When a surface Sn atom (bonded to 5 O, and to O of the adsorbate; 1.4 Å below the adsorbate-free surface's top heavy atom) beside the adsorbed product of the step MoO2Cl2 → MoO2Cl* + Cl* on SnO₂(110) (rutile, clean surface) (coverage 0.78 × 10¹⁴ cm⁻²) is calculated with HSE06 ΔSCF on r2SCAN+rVV10 geometries (remark: its lab check passed, but had no case like this; its calibration, in a metal, may not carry over; the product may have lower forms), the Sn 3d5/2 BE (vs. E_vac of the adsorbate-free surface, one-point calibration to experiment) is 493.66 eV.